Simulation summary

Compound	Symmetry	System	Theory	Remark	Mean electron mass [m_e]
AgPS₃	No. 71	-	r2SCAN+SOC	-	0.56
CsNaMg2As2	P4mm	-	OFR2	-	0.16
CaBi₂SnO₆	No. 146	-	DFT-PBEsol	-	1.11
AgCaSbO₄	No. 82	-	DFT-HSE06	doubtful: it relaxed to a cell whose proportions differ from the given one's by over 8%	0.50
SnGe3Si6	I-4m2	-	optB88-vdW	-	0.28
Ba₂ScAgO₄	No. 123	-	DFT-PBEsol	-	1.63
GaB₂P₃	No. 156	-	TASK	-	0.32
KInSe₂	No. 164	-	optB88-vdW	-	0.13
TaIrSi	No. 216	-	DFT-PBEsol	-	0.24
ordered Ba₀.₅Sr₀.₅Mo₀.₅W₀.₅O₄	No. 119	-	DFT-r2SCAN	-	1.29
ordered CdGe₀.₅Si₀.₅As₂	No. 82	-	SOGGA	doubtful: the gap is so narrow that the bands may be inverted	0.03
ordered In₀.₅Al₀.₅N	No. 156	+1.5% uniaxial deformation along [0001], cell otherwise fixed	LAK	-	0.18
NaInSiO₄	No. 82	-	DFT-PBEsol	-	0.47
LiAlSe₂	No. 115	-	LMBJ	-	0.29
ordered Mg₀.₅Zn₀.₅SiSb₂	No. 82	-	TASK	-	0.18
LaYSe₃	No. 62	-	DFT-HSE06	-	1.09
ordered Cd₀.₇₅Zn₀.₂₅S₀.₇₅Te₀.₂₅	No. 6	-	DFT (LDA)	-	0.10
ordered K₂.₅Rb₀.₅Au₂Br₀.₅Cl₀.₅	No. 44	-	DFT-r2SCAN	-	0.34
Rb2SrCd2O4	C2/m	-	DFT-PBEsol	-	0.39
LiScSe₂	No. 166	-	DFT-PBEsol	-	0.50
LuH₂Se₂Cl	No. 11	-	MGGAC	-	0.72
ordered Mg₀.₄Zn₀.₆S₀.₆Te₀.₄	No. 160	-	AM05	-	0.18
CuNCO	No. 11	-	PBEsol+D3(BJ)	doubtful	1.60
CaClI	No. 12	-	rVV10	doubtful	0.78
Au₂ZnGeTe₄	No. 82	-	HISS+SOC	doubtful: the gap is so narrow that the bands may be inverted	0.03
Y₂ScCu₃O₆	No. 12	-	DFT-PBEsol	doubtful: it relaxed to a cell whose proportions differ from the given one's by over 8%	0.65
CuHg₂GaSe₄	No. 82	-	DFT-HSE06	-	0.05
ordered Cd₀.₅Hg₀.₂₅Zn₀.₂₅Se	No. 82	-	DFT-PBEsol	doubtful: the gap is so narrow that the bands may be inverted	0.02
CsYIn₂Br₆	No. 146	-	DFT-r2SCAN	-	2.52
SrPH	No. 160	-	PBEsol+D3	-	0.35
MoInO₄	No. 65	-	DFT-r2SCAN	doubtful	1.40
MnPd2O6	P-31m	-	rVV10	-	0.69